Calculated properties

| Formula | Space group | Case | Method | Result |
|---|---|---|---|---|
| Rb$_2$TlCaCl$_5$ | P4/mmm | - | r2SCAN+rVV10 | calculated bandgap energy 3.86 eV |
| C$_{10}$H$_6$Cl$_2$N$_2$O$_2$ | P2$_1$/c | - | r2SCAN+rVV10 shifted to the HSE06 gap | refractive index extrapolated to infinite wavelength 1.84; high-frequency dielectric constant ε$_∞$ 3.40; refractive index at a wavelength of 589 nm 1.92; birefringence Δn at long wavelengths 0.255; birefringence (λ = 589 nm) 0.320; Abbe coefficient 14 |
| VMnFe$_6$ | Pm$\bar{3}$ | - | r²SCAN | bulk modulus K 145 GPa |
| HfCoRu2B | P4/mmm | - | r²SCAN | real part of the dielectric function at 633 nm 15; imaginary permittivity ε″ at 633 nm 18 |
| Ni$_5$Cu$_3$ | Cmmm | - | r²SCAN | shortest Ni–Ni distance 2.45 Å; shortest Cu–Cu distance 2.47 Å; Ni–Cu nearest-neighbor distance 2.47 Å |
| EuBO$_3$ | P$\bar{1}$ | - | r²SCAN | effective mass of electrons 12.00 m_0 |
| ScHf2Mn9 | P1 | - | r²SCAN | C$_{44}$ 51.9 GPa; C$_{55}$ 63.6 GPa; C$_{66}$ 70.3 GPa; C$_{14}$ 2.4 GPa; C$_{15}$ -2.5 GPa; C$_{16}$ -0.6 GPa |
| Rb2Ca(SeO3)2 | R-3m | - | r2SCAN+rVV10 shifted to the HSE06 gap | refractive index extrapolated to infinite wavelength 1.59; high-frequency dielectric constant ε$_∞$ 2.53; refractive index at a wavelength of 589 nm 1.61; birefringence Δn at long wavelengths 0.114; birefringence (λ = 589 nm) 0.123; Abbe coefficient 40 |
| La$_2$Pd$_3$InGa$_4$ | P$\bar{4}$m2 | - | r²SCAN | plasma frequency 4.13 eV; root-mean-square Fermi velocity 5.18 ×10⁵ m/s; figure of merit ρ$_{0λ}$ 15.7 ×10⁻¹⁶ Ω m²; ħω_p,min 2.67 eV; highest plasma frequency ω$_p$ in any direction 4.69 eV; figure of merit ρλ along the optimal transport axis 12.1 ×10⁻¹⁶ Ω m² |
| Sc$_2$Mg$_2$Cu$_3$ | R$\bar{3}$m | - | r²SCAN | ε″ (interband, 3 eV) 9.3; ε″ (interband, 5 eV) 6.6 |
| BaEuCu$_2$Sb$_2$ | P$\bar{3}$m1 | 121Sb Mössbauer spectrum | r2SCAN+rVV10 | Sb IS vs. InSb 1.88 mm/s; e²qQ for Sb 3.80 mm/s; V$_{zz}$ at the Sb nucleus -8.67 ×10²¹ V/m²; η of the EFG at Sb 0.00 |
| LiSmP$_4$O$_{12}$ | C2/c | - | r²SCAN | energy offset between the first and second valence bands 0.00 eV |
| Zr$_2$PdPtSn$_2$ | Pm | - | HSE06 | calculated bandgap energy 0.87 eV |
| Dion–Jacobson RbSr$_2$Nb$_3$O$_{10}$ | - | - | r²SCAN | elastic shear modulus 32.8 GPa; Young's modulus (Y) 88.7 GPa; Poisson coefficient 0.35; mass per unit volume 4.93 g/cm^3; bulk modulus B 91.7 GPa; Ranganathan–Ostoja-Starzewski anisotropy index 16 |
| YbPt2Si | Pnma | - | r²SCAN | real part of the dielectric function at 633 nm 3.4; imaginary permittivity ε″ at 633 nm 18 |
| Sr2HfS4 | Pbam | - | r2SCAN+rVV10 | effective mass of electrons 0.62 m_0 |